[PBEsol] HfTaGaC in P-3m1, trigonal, gallium-site germanium (Ge_Ga), 1 in 8: N(E) within ~0.4 eV of E_F = 0.317 states/eV per atom
[SG4] BaZnHgAlGe in C2, monoclinic: N(E) within ~0.4 eV of E_F = 0.334 states/eV per atom
[r²SCAN] Zr3RuRh2 in P4/mmm, tetragonal, ruthenium-site manganese (Mn_Ru), 1 in 4: N(E) within ~0.4 eV of E_F = 0.724 states/eV per atom
[PBEsol] BaAu2SnSb in I-4m2, tetragonal: N(E) within ~0.4 eV of E_F = 0.402 states/eV per atom